Simulation summary

Compound, Space group, Theory, ρ_calc [g/cm³], Average nearest-neighbor distance [Å], Unit-cell parameter a [Å], c-axis length [Å], Mean bond length at the Hf site for 9-fold coordination [Å], Mean bond length at the Zr site for 9-fold coordination [Å]
Ge₄HfSb₄Zr₃, "I4mm, no. 107", r2SCAN, 8.077, 2.843, 5.397, 17.36, 2.939, 2.947